Calculated properties

According to r2SCAN+SOC, the (10$\bar{1}$0) surface plane of Zr$_{2}$NbCN$_{2}$ (P$\bar{3}$m1, #164) (11.1 Å film) has an average DOS within approximately ±0.2 eV of the Fermi level of 0.371 states/eV per atom.